{"formula": "bare ZrN(100)", "xc": "r2SCAN+rVV10", "remark": "the program warned about an electronic state", "d-band centre of top-layer Zr with respect to EF [eV]": 1.39}
{"formula": "Zr(0001)", "xc": "DFT (PBEsol)", "d-band centre of top-layer Zr with respect to EF [eV]": 1.35}